DFT results

Q: What does OFR2 give for Ir3Pt2Al5 [P4/mmm]?
A: The V/N is 13.8 A^3/atom.

Q: What does PET-OMAD-S (machine-learned potential) give for Hf3Cu4SiGe [P-6]?
A: The V/N is 15.0 A^3/atom.

Q: What does GGA-PBEsol give for CrPt6Cu [Fm-3m] (at 4 GPa)?
A: The V/N is 14.0 A^3/atom.

Q: What does r²SCAN give for SnGe4C [Cm]?
A: The V/N is 20.4 A^3/atom.